r2SCAN+rVV10 predicts that the reaction Si-O + HF → Si-F + H-O of one molecule with one Si-O bond in amorphous phase of Na2Si2O5 (at one 1.57 Å bond picked for a low transition state, with the attacked Si bonded to 4 O, and the leaving O to 1 Si and 3 Na at angles of 99°, 101° and 116° to the bond, before the molecule comes) (remark: a learned potential made the glass) has a net atomic charge on the attacked Si (Bader) of 3.24 e and a QTAIM charge of the leaving O atom of -1.61 e.
r2SCAN on HSE06 geometries gives an interstitial carbon atom (C_i) in beta-gallium(III) oxide (charge +1, spin 1/2, about C1 symmetry, nucleus: O with 1 C at 1.40 Å and 2 Ga at 1.93 to 2.10 Å, 1.4 Å from the atom with the most spin) (remark: this charge is never the stable one; in a test radical the isotropic part was over 25% off the all-electron value) a ¹⁷O Fermi contact term of -25.5 MHz and a ¹⁷O dipolar hyperfine coupling T (A∥ = a_iso + 2T) of -13.6 MHz.
r²SCAN gives a Zn atom (bonded to 4 O; to 5 O without the defect; 2.44 Å from the defect) at an O vacancy with one H 3.6 Å away (charge -1; as H on metal; the missing O was bonded to 2 In and 2 Zn; the metals nearest to the vacant site are In at 1.8 Å, In at 2.1 Å, Zn at 2.3 Å, Zn at 2.4 Å and In at 3.5 Å) in amorphous 1:1:4 indium-gallium-zinc oxide (remark: not checked against measurements; a learned potential made the glass; it may ionize in a larger cell; metals trap two of the electrons, and in HSE06 such forms are almost never as stable as charge +1; without the cell's charged background, about 0.2 eV higher per unit of positive charge; with the core hole its sign may differ) a ΔEB(Zn 1s, initial state) with respect to the pristine-film Zn average of -0.11 eV and an initial-state chemical shift of the Zn 1s XPS binding energy from the same atom's defect-free value of 0.46 eV.
r²SCAN gives a Zn atom (bonded to 3 O and 1 H; to 4 O without the defect; 1.82 Å from the defect) at an O vacancy holding one H (charge +1; as H on metal; the missing O was bonded to 2 Ga and 1 Zn; nearest metals Zn at 1.9 Å, Ga at 2.0 Å, Ga at 2.4 Å, Zn at 3.2 Å and Ga at 3.3 Å) in amorphous gallium-zinc oxide (1:2 Ga:Zn) (remark: such values missed their lab check; a learned potential made the glass) a ⁶⁷Zn quadrupolar coupling constant C_Q of -25.4 MHz and a η (EFG) of 0.42.